First-principles data

We ran r²SCAN on an O atom (neighbours Zn at 1.89 Å (which has 4 O), Ga at 1.93 Å (3 O), Zn at 2.10 Å (4 O), Zn at 2.11 Å (5 O); 3.66 Å from the defect) at an O vacancy holding one H (charge 0; as H on metal; the missing O was bonded to 2 Ga and 1 Zn; nearest metals Ga at 1.8 Å, Zn at 2.0 Å, Ga at 2.4 Å, Zn at 2.5 Å and Zn at 3.1 Å) in amorphous multicomponent oxide with In, Ga and Zn cations in a mole ratio of 1:3:6 (remark: a learned potential made the glass; it may ionize in a larger cell; this form is never the stable one in HSE06) and found that its l = 0 component of the spin population in the atom's PAW augmentation sphere is 0.006 electrons and its l = 1 projected spin population in the atom's PAW augmentation sphere is 0.061 electrons.
When an O atom (neighbours Ga at 1.85 Å (which has 4 O), Zn at 1.89 Å (4 O), In at 2.10 Å (4 O); 3.13 Å from the defect) at an O vacancy (charge +1; the missing O was bonded to 1 In, 1 Ga and 1 Zn; nearest metals Ga at 1.6 Å, In at 2.0 Å, Zn at 2.4 Å, Zn at 3.2 Å and Zn at 3.3 Å) in amorphous In-Ga-Zn oxide (In:Ga:Zn = 1:1:2) is calculated with LAK on r2SCAN geometries (remark: a learned potential made the glass; this form is never the stable one in HSE06), the l = 0 component of the spin population in the atom's PAW augmentation sphere is 0.005 electrons and the l = 1 projected spin population in the atom's PAW augmentation sphere is 0.049 electrons.
We ran LAK on r2SCAN geometries on an In atom (neighbours O at 2.00, 2.08, 2.14, 2.15 and 2.65 Å; nearest metal In at 3.11 Å; 4.82 Å from the defect) at an O vacancy (charge +1; the missing O was bonded to 2 Ga and 3 Zn; nearest metals Ga at 1.6 Å, Zn at 2.3 Å, Zn at 2.4 Å, Ga at 2.4 Å and Zn at 2.4 Å) in low-density amorphous InGaZnO$_{4}$ (5.53 g/cm³) (remark: a learned potential made the glass; this form is never the stable one in HSE06) and found that its l = 0 component of the spin population in the atom's PAW augmentation sphere is 0.002 electrons, its l = 1 projected spin population in the atom's PAW augmentation sphere is 0.001 electrons and its d spin density integrated over the atom's PAW sphere is 0.000 electrons.
We ran HSE06 on r2SCAN geometries on an O atom (neighbours Ga at 1.83 Å (which has 5 O), In at 2.08 Å (4 O), In at 2.18 Å (6 O); 3.08 Å from the defect) at an O vacancy (charge +1; the missing O was bonded to 4 In; nearest metals In at 1.9 Å, In at 2.2 Å, In at 2.3 Å, In at 2.4 Å and Ga at 3.4 Å) in amorphous multicomponent oxide with In, Ga and Zn cations in a mole ratio of 3:1:2 (remark: a learned potential made the glass; it may ionize in a larger cell) and found that its l = 0 component of the spin population in the atom's PAW augmentation sphere is 0.005 electrons and its l = 1 projected spin population in the atom's PAW augmentation sphere is 0.065 electrons.